DFT results

Calculations on Fe5Pt5Pd2 [C2/m, #12] with MS1 (remark: doubtful: it includes the strain energy of another functional's geometry) yield a formation energy from the elements of -0.22 eV atom⁻¹.

With BLYP, we obtain for LaRhPdIn2 [P4/nmm, #129] (remark: doubtful: it includes the strain energy of another functional's geometry) a formation energy from the elements of -0.58 eV atom⁻¹.

With PET-OMat-S (machine-learned potential), we obtain for Rh3Co2Ru2Ti [Pmm2, #25] a formation energy from the elements of -0.09 eV atom⁻¹.

With DFT (r2SCAN), we obtain for Ti5Se2S2 [C2/m, #12] a formation energy from the elements of -1.31 eV atom⁻¹.

With PET-OMat-S (machine-learned potential), we obtain for BaCaCuN [Cmcm, #63] a formation energy from the elements of -0.40 eV atom⁻¹.

With DFT (r2SCAN), we obtain for Co2Pt2Ni3 [R-3m, #166] a formation energy from the elements of 0.02 eV atom⁻¹.

Calculations on GdAgIn [P-62m, #189] with PET-OMat-S (machine-learned potential) yield a formation energy from the elements of -0.43 eV atom⁻¹.

Calculations on Ni2AuAgSn4 [C2/m, #12] with hybrid DFT (HSE06) (remark: doubtful: it includes the strain energy of another functional's geometry) yield a formation energy from the elements of -0.17 eV atom⁻¹.

Calculations on Pt2Co3Ni2Al7 [P2/m, #10] with DFT (LDA) (remark: doubtful: it includes the strain energy of another functional's geometry) yield a formation energy from the elements of -0.72 eV atom⁻¹.

With DFT (r2SCAN), we obtain for BaRa2Al3Si3H3 [R3] a formation energy from the elements of -0.48 eV atom⁻¹.

Calculations on TiIrSi [Pnma, #62] with hybrid DFT (HSE06) yield a formation energy from the elements of -1.15 eV atom⁻¹.

With DFT (r2SCAN), we obtain for Ag2ZnAsS4 [I-4] a formation energy from the elements of -0.26 eV atom⁻¹.

Calculations on SrRhSn [P4/nmm, #129] with r²SCAN+SOC (remark: doubtful: it includes the strain energy of another functional's geometry) yield a formation energy from the elements of -0.68 eV atom⁻¹.

With r²SCAN+rVV10, we obtain for NiTa2S6 [C2/m, #12] (remark: doubtful: it includes the strain energy of another functional's geometry) a formation energy from the elements of -1.06 eV atom⁻¹.

With rVV10, we obtain for NiN2S2 [C2/m, #12] a formation energy from the elements of -0.22 eV atom⁻¹.

Calculations on Rb3NbSeSTe2 [Cm] with PET-OMat-S (machine-learned potential) yield a formation energy from the elements of -1.00 eV atom⁻¹.

Calculations on Sr2AuIn3 [Cm] with hybrid DFT (HSE06) (remark: doubtful: it includes the strain energy of another functional's geometry) yield a formation energy from the elements of -0.59 eV atom⁻¹.

Calculations on In4AsNSb2 [Pm, #6] with DFT (r2SCAN) yield a formation energy from the elements of -0.08 eV atom⁻¹.

Calculations on AgAl4InSe8 [P-42m, #111] with rVV10 (remark: doubtful: it includes the strain energy of another functional's geometry) yield a formation energy from the elements of -0.69 eV atom⁻¹.

Calculations on HfZrSn2S8 [I-4m2, #119] with DFT (LDA) (remark: doubtful: it includes the strain energy of another functional's geometry) yield a formation energy from the elements of -0.98 eV atom⁻¹.

With MACE-MPA-0 (machine-learned potential), we obtain for Fe5Ga [C2/m, #12] a formation energy from the elements of -0.07 eV atom⁻¹.

Calculations on Ni3C [R-3c, #167] with BEEF-vdW (remark: doubtful: it includes the strain energy of another functional's geometry) yield a formation energy from the elements of 0.08 eV atom⁻¹. As measured, Ni3C (hexagonal, R-3c) has a formation enthalpy of 36 kJ/mol (298 K).

With DFT (LDA), we obtain for Rh2CoSb [I4/mmm] (remark: doubtful: it includes the strain energy of another functional's geometry) a formation energy from the elements of -0.07 eV atom⁻¹.

Calculations on Zr6MnSn2 [P-62m, #189] with DFT (PBEsol) yield a formation energy from the elements of -0.42 eV atom⁻¹.

With r²SCAN+D3(BJ)-ATM, we obtain for a 2D sheet of IrSnSe4 [C2/m, #12] (1L) a formation energy from the elements of -0.29 eV atom⁻¹.

Calculations on Al2SnIBr5 [P1, #1] with r²SCAN+D3(BJ) yield a formation energy from the elements of -1.11 eV atom⁻¹.

Calculations on Ti3TaNb2GeSi2 [Amm2] with hybrid DFT (HSE06) yield a formation energy from the elements of -0.72 eV atom⁻¹.

With rVV10, we obtain for a 2D sheet of Sc3CF3 [R-3, #148] (1L) a formation energy from the elements of -2.53 eV atom⁻¹.

With DFT (PBEsol), we obtain for Ca5Mg [P-6m2, #187] a formation energy from the elements of 0.03 eV atom⁻¹.

With mBEEF, we obtain for Y4Ni2Ru2Ga [Cm, #8] (remark: doubtful: it includes the strain energy of another functional's geometry) a formation energy from the elements of -0.50 eV atom⁻¹.

With DFT (LDA), we obtain for HgGa2Te2Se2 [P1, #1] a formation energy from the elements of -0.37 eV atom⁻¹.

With PET-OMAD-S+D3(BJ) (machine-learned potential), we obtain for LiZrPtGa [F-43m, #216] a formation energy from the elements of -0.88 eV atom⁻¹.